| Compound | Space group | System | Functional | Remark | Energy of formation [eV] |
|---|---|---|---|---|---|
| La2Ru3Ni | R-3m | neutral Ru antisite on the La site (RuLa), vs. pure elements, 24 atoms/cell | OFR2 | doubtful: it includes the strain energy of another functional's geometry | 3.09 |